Simulation summary

r2SCAN+rVV10 gives the KHgSbS3(001) surface (C2/c) (terminated by K over Sb) a surface energy γ of 0.2 J/m².
DFT (r2SCAN) gives the Cu2AlS3(010) surface (Imm2) (terminated by CuS over AlS) a surface energy γ of 0.4 J/m².
r2SCAN+U gives the MnPtF6(10-11) surface (R-3) (terminated by half a layer of Mn over F) a surface energy γ of 0.8 J/m².
r2SCAN+U predicts that the BaMgCoF6(112) surface (C2/c) (terminated by 4 F over MgCo) has a surface energy γ of 0.5 J/m².
DFT (r2SCAN) gives the Sr2BiGaO6(101) surface (I4/m) (terminated by half a layer of Ga over O) a surface energy γ of 1.2 J/m².
DFT (r2SCAN) gives the La5Ge2C2(100) surface (Pbam) (terminated by La over La and GeC) a surface energy γ of 0.7 J/m².
DFT (r2SCAN) predicts that the (100) surface of Ta2O5 (C2/m) (ending in O over TaO) has a surface energy γ of 0.8 J/m².
r2SCAN+rVV10 predicts that the (21-30) surface of wurtzite MgTe (P63mc) (ending in MgTe over MgTe) has a surface energy γ of 0.5 J/m².